Calculated properties

C3H6N10O3 [P1] (pressurized to 8 GPa) was studied in mBEEF (remark: doubtful), where its electron effective mass m* equals 4.63 m₀.
C22H14N2O2S [C2/c] (-0.8% biaxial strain parallel to (100)) was studied in HSE06+D3(BJ) (remark: doubtful), where its electron effective mass m* equals 3.42 m₀.
tetragonal WO3 [P4/nmm] was studied in GLLB-SC (remark: doubtful), where its electron effective mass m* equals 0.37 m₀. In the lab, WO3 (P21/c) shows an electron mass of 0.9 m_e (298 K, approximate value).
ordered Ga0.4Sc0.6N [C2/m] (+1% biaxial strain parallel to (010)) was studied in r2SCAN, where its electron effective mass m* equals 0.49 m₀.
A sheet of WMo2S6 (+1.5% biaxial strain in its plane) was studied in r2SCAN, where its electron effective mass m* equals 0.35 m₀.
PAt3 [R-3] (-0.75% biaxial strain parallel to (0001)) was studied in rev-vdW-DF2, where its electron effective mass m* equals 0.23 m₀.
Within HSE06, Cs3TaSe4 [I-42m] is found to have an electron effective mass m* of 0.85 m₀.
GaPO4 [C2/m] was studied in r2SCAN, where its electron effective mass m* equals 0.40 m₀.